| compound | case | method | remark | shift of the valence band edge on doping (aligned at the host's cores) [eV] | spectral weight kept by the valence band edge [%] | share of the valence band edge on Hf [%] |
|---|---|---|---|---|---|---|
| substitutionally Hf-doped MgZnO2 (Pmc21, 12.5% of Mg sites, 2.6×10²¹ cm⁻³) | ordered alloy, periodic neutral dopants, undoped r2SCAN lattice, site symmetry m, no SOC | TASK on r2SCAN geometries | not checked against measurements; the host is distorted throughout the cell | -0.207 | 73 | 0.3 |